crystal & symmetry & functional & result \\
\hline
Sr8CrHf7N16 & C2/m & r2SCANh & cell volume per atom 14.0 Å³ per atom \\
CsVOF3 & Pbam & HSE & calculated electronic band gap 4.33 eV \\
Zr3TiMo8O32 & C2 & r2SCANh & ΔEf -2.46 eV/atom \\
Ni2PtB & Pnma & r²SCAN & cell volume per atom 10.4 Å³ per atom \\